First-principles data

At the r²SCAN level, SnGeSiO6 (P312) (biaxially strained by -1.5% in the (0001) plane) shows a static dielectric constant of 11.1. According to PET-OMat-S+D3(BJ) (machine-learned potential), BeCs4Sb2 (R-3m) (remark: without LO-TO splitting) has a highest zone-center phonon frequency of 697 cm-1. According to HISS, NiAs-type ScTe (P63/mmc) (-1% biaxial strain in the (11-20) plane) has a calculated band gap of 0.00 eV. According to MS-PBEl, Mo4Cr (R-3m) has a calculated band gap of 0.00 eV. According to BLYP, VAlO4 (F-43m) has a volume of 21.9 Å³/atom. According to DFT-LDA, Cu2NiCo (P4/mmm) (remark: doubtful: it includes the strain energy of another functional's geometry) has an energy of mixing from Ni3Co and Cu3Co in the Pm-3m structure of 37.15 meV/atom. According to r²SCAN, ordered AuGaS1.5Se0.5 (C2) (cell parameters taken from Ag2Ga2S3Se) has a lowest optical phonon at the zone centre (negative if imaginary) of 35.90 cm⁻¹. According to GGA-PBEsol, HfSn2SiO6 (R3) ((0001) plane strained biaxially by -3%, remaining dimensions unchanged) has a calculated smallest direct gap of 2.976 eV. According to r2SCAN+rVV10, Hf2Si3C5 (I-4m2) has a calculated band gap of 0.00 eV. According to SOGGA11, AlGa2NAs2 (I-4m2) (P = 2.5 GPa) (remark: without LO-TO splitting) has a highest zone-center phonon frequency of 461 cm-1. At the GGA-PBEsol level, K3HCl2 (P-3m1) (uniaxial [11-20] strain of -1.5%) (remark: without LO-TO splitting) shows a highest zone-center phonon frequency of 619 cm-1. At the rVV10 level, Nb2ZrSe4Te2 (P3m1) shows a volume of 25.3 Å³/atom.